Within r²SCAN+rVV10, TiAg2Cs2Se4 (space group C222) is found to have an average volume per atom of 30.1 Å³ per atom.
Within DFT (r2SCAN), Pd4La3 (space group R-3) is found to have an average volume per atom of 23.5 Å³ per atom.
Within DFT (r2SCAN), CoZrB4 (space group Pbam) is found to have an average volume per atom of 8.7 Å³ per atom.
Within DFT (r2SCAN), AlCuPdSc (space group F-43m) is found to have an average volume per atom of 15.4 Å³ per atom.